DFT results

AsCa<sub>2</sub>SiZn<sub>2</sub> (P-6m2) | PET-OMAD-S (machine-learned potential) | average volume per atom 20.8 Å³ per atom
trigonal LN, (11-20) plane strained biaxially by +1%, remaining dimensions unchanged | r2SCAN meta-GGA | elastic strain energy 1.871 meV per atom | mean in-plane stress σ<sub>∥</sub> (positive = tensile) 2.759 GPa
CaO<sub>3</sub> (Aea2), under biaxial strain of +1% in the (001) plane | SevenNet-0 (machine-learned potential) | elastic strain energy 0.741 meV per atom | mean in-plane stress σ<sub>∥</sub> (positive = tensile) 0.913 GPa
MoPtRuW (Pmmm) | PET-MAD-S 1.6 (machine-learned potential) | G<sub>H</sub> 152.3 GPa | E<sub>Hill</sub> 388.4 GPa | isotropic Poisson ratio (VRH) 0.275 | speed of sound (longitudinal, polycrystalline) 5.522 km/s | transverse sound velocity v<sub>t</sub> of the polycrystalline aggregate 3.078 km/s | Debye temperature from elastic constants 415.0 K
Pt<sub>3</sub>Ta<sub>5</sub> (Cmmm) | HSE06 hybrid DFT (remark: without LO-TO splitting) | top zone-centre optical mode 198 cm-1
Ag<sub>2</sub>HgSSiTe<sub>3</sub> (Cm) | DFT (PBEsol) | lowest ω<sub>opt</sub>(Γ) (< 0 if imaginary) 23.33 cm-1
BaSrCa2P2O (I4mm), -0.5% uniaxial strain along [001] | DFT (PBEsol) | lowest ω<sub>opt</sub>(Γ) (< 0 if imaginary) 80.30 cm-1
Cl<sub>6</sub>Li<sub>2</sub>Os (R-3) | rVV10 | lowest ω<sub>opt</sub>(Γ) (< 0 if imaginary) 89.98 cm-1
CsCl2 (I4/mmm), -1% uniaxial strain along [100] | DFT (PBEsol) | average volume per atom 37.4 Å³ per atom
SnGeO2 (P4mm), -4.5% biaxial strain in the (001) plane | HSE06 hybrid DFT | computed smallest direct gap 2.734 eV
SnBi3 (Pmm2) | MACE-MPA-0 (machine-learned potential) (remark: doubtful: it relaxed to a cell whose proportions differ from the given one's by over 8%) | formation energy per atom 0.04 eV atom⁻¹
Mg<sub>3</sub>O<sub>8</sub>Sn<sub>2</sub>Zn (P-3m1) | SCAN+rVV10 (remark: doubtful) | harmonic mean of the directional hole effective masses 1.599 m₀
Ca4BiTe2Br (I4/mmm) | PBEsol+D3 | lowest ω<sub>opt</sub>(Γ) (< 0 if imaginary) 50.65 cm-1
AlBr<sub>2</sub>I (P-1) | r2SCAN+D3(BJ) | average volume per atom 37.7 Å³ per atom
F<sub>6</sub>HfHg (R-3) | DFT (PBEsol) | electron effective mass 0.72 m₀
RhPdO2 (R-3m), -1% uniaxial strain along [11-20] | r2SCAN meta-GGA | average volume per atom 12.0 Å³ per atom
BaCaScNbO6 (F-43m) | MACE-MPA-0 (machine-learned potential) | highest Γ-point phonon frequency of the simulation cell 808.0 cm-1
CaPtSe<sub>6</sub> (P-1) | r2SCAN meta-GGA | Debye temperature from elastic constants 144.6 K
Al<sub>2</sub>Co<sub>3</sub>Mo<sub>3</sub> (R32), at p = 4 GPa | r2SCAN+rVV10 | DOS within ~0.2 eV of E<sub>F</sub> 0.825 states/eV per atom
Al<sub>2</sub>InN<sub>3</sub> (P3m1) | HSE06 hybrid DFT | computed smallest direct gap 2.322 eV
BeHgS<sub>2</sub>Se<sub>2</sub>Zn<sub>2</sub> (P2) | HSE06 hybrid DFT | highest Γ-point phonon frequency of the simulation cell 467.7 cm-1 | ΔH<sub>mix</sub> relative to HgZn<sub>3</sub>S<sub>2</sub>Se<sub>2</sub> (Cmm2) and HgBe<sub>3</sub>S<sub>2</sub>Se<sub>2</sub> (Cmm2) 1.358 meV per atom
Al<sub>4</sub>AsP<sub>3</sub> (R3m), at p = 2 GPa | HSE06 hybrid DFT | computed smallest direct gap 3.001 eV
Ga<sub>2</sub>In<sub>2</sub>PSb<sub>3</sub> (P3m1), +0.8% uniaxial deformation along [0001] | DFT (PBEsol) | elastic strain energy 0.554 meV per atom | applied uniaxial stress (σ > 0 for tension) 0.745 GPa
AgGaS2 (R3m) | HSE06 hybrid DFT (remark: doubtful: it includes the strain energy of another functional's geometry) | energy relative to the P3m1 phase 25.16 meV per atom
Al<sub>4</sub>As<sub>2</sub>PSb (I-42m), +3% axial strain along [100] at fixed cross-section | GFN1-xTB (tight binding) | lowest ω<sub>opt</sub>(Γ) (< 0 if imaginary) 53.41 cm-1
O<sub>12</sub>Si<sub>2</sub>Y<sub>5</sub> (C2/m) | MACE-MPA-0 (machine-learned potential) | bulk modulus B 152 GPa
Al<sub>4</sub>CdO<sub>7</sub> (C2/c) | DFT (PBEsol) | one-third of the trace of the high-frequency dielectric tensor 3.086 | directionally averaged long-wavelength refractive index 1.757
Be2Hg4TeSe5 (Cm), -4.5% biaxial strain in the (001) plane | PET-OMAD-S+D3(BJ) (machine-learned potential) | elastic strain energy 33.34 meV per atom | mean in-plane stress σ<sub>∥</sub> (positive = tensile) -4.886 GPa
AuCu<sub>2</sub>In<sub>2</sub>PdZr<sub>2</sub> (P-4m2) | DFT (PBEsol) | average volume per atom 17.2 Å³ per atom
SmAs2O4Br (P4/mmm) | r2SCAN meta-GGA | largest on-site spin moment 4.933 μB
BiSb<sub>3</sub> (R-3m) | SOGGA | lowest ω<sub>opt</sub>(Γ) (< 0 if imaginary) 29.47 cm-1
iron(III) antimonate (Cmmm) | HISS | net magnetic moment μ 0.83 μB per atom